Simulation summary

With optPBE-vdW, we obtain for La3Ga4Cl (space group I4/mcm) a mean density of states in a window of roughly ±0.4 eV centred on E_F of 0.423 states/eV per atom.
Calculations on Fe(Ni) in ZrNi2In5 (space group C2/m) (site fraction 1/8) with OFR2 yield a mean density of states in a window of roughly ±0.4 eV centred on E_F of 0.406 states/eV per atom, a spin polarization around the Fermi energy of -9.58 %, a M_tot per cell of 2.131 μ_B and a maximum atom-resolved spin moment of 2.068 μ_B.
With DFT (r2SCAN), we obtain for ordered Sn0.5Si0.5Ge2C (space group Pm) (remark: doubtful) a mean density of states in a window of roughly ±0.4 eV centred on E_F of 0.256 states/eV per atom.
With DFT-PBEsol, we obtain for Ga(Al) (10-fold site) in LaAl (space group Cmcm) (site fraction 1/16) a mean density of states in a window of roughly ±0.4 eV centred on E_F of 0.694 states/eV per atom.
With r²SCAN+rVV10, we obtain for Mg4Ta3MnN8 (space group R-3m) a mean density of states in a window of roughly ±0.4 eV centred on E_F of 0.257 states/eV per atom, a spin polarization around the Fermi energy of 32.15 % and a maximum atom-resolved spin moment of 3.933 μ_B.
Calculations on N(i)^0 in B3N2As (space group P3m1) (supercell of 48 atoms) with SOGGA yield a mean density of states in a window of roughly ±0.4 eV centred on E_F of 0.066 states/eV per atom.
With DFT-PBEsol, we obtain for Hf substituting for Gd in GdIr2 (space group Fd-3m) (1 in 8) a mean density of states in a window of roughly ±0.4 eV centred on E_F of 0.784 states/eV per atom, a spin polarization around the Fermi energy of -3.15 %, a M_tot per cell of 49.17 μ_B and a maximum atom-resolved spin moment of 7.016 μ_B.
Calculations on Au substituting for Cu in Y2PdCuAl4 (space group Amm2) (1 in 4) with DFT (r2SCAN) yield a mean density of states in a window of roughly ±0.4 eV centred on E_F of 0.299 states/eV per atom.
With DFT-PBEsol, we obtain for C(i)^0 in HfNi2Si3 (space group C2/m) (supercell of 48 atoms) a mean density of states in a window of roughly ±0.4 eV centred on E_F of 0.339 states/eV per atom.
With DFT (r2SCAN), we obtain for Rb(Ba) in Ba2MnO4 (space group I4/mmm) (site fraction 1/10) (remark: not the ground state) a mean density of states in a window of roughly ±0.4 eV centred on E_F of 0.474 states/eV per atom, a spin polarization around the Fermi energy of 39.95 %, a M_tot per cell of 14.04 μ_B and a maximum atom-resolved spin moment of 2.543 μ_B.
With DFT-PBEsol, we obtain for a neutral Ta vacancy in Ta4CoAl (space group P4/mcc) (24-atom cell) a mean density of states in a window of roughly ±0.4 eV centred on E_F of 0.880 states/eV per atom.
With hybrid DFT (HSE06), we obtain for V(Ni)^0 in CaIrNi (space group C2/m) (supercell of 36 atoms) a mean density of states in a window of roughly ±0.4 eV centred on E_F of 0.461 states/eV per atom.
With DFT-PBEsol, we obtain for Ta8Mo (space group I4/mmm) a mean density of states in a window of roughly ±0.4 eV centred on E_F of 1.162 states/eV per atom.
Calculations on YAg7Al5 (space group C2) with TM yield a mean density of states in a window of roughly ±0.4 eV centred on E_F of 0.297 states/eV per atom.
With DFT (r2SCAN), we obtain for a neutral Sr interstitial in SrIrRhO6 (space group P312) (27-atom cell) a mean density of states in a window of roughly ±0.4 eV centred on E_F of 0.422 states/eV per atom, a spin polarization around the Fermi energy of 11.41 %, a M_tot per cell of 4.003 μ_B and a maximum atom-resolved spin moment of 0.992 μ_B.
Calculations on Zn(Sn) in Mg9GaSn2 (space group P4/mmm) (site fraction 1/8) with DFT (LDA) yield a mean density of states in a window of roughly ±0.4 eV centred on E_F of 0.355 states/eV per atom.